First-principles data

Pt₃Ga (space group I4/mcm, #140), (101) face, 11.2 Å thick film
functional: DFT (PBEsol)
vacuum work function: 5.22 eV

LaZnAl (space group Pnma, #62), (100) face, 11.5 Å thick film
functional: r2SCAN meta-GGA
vacuum work function: 4.10 eV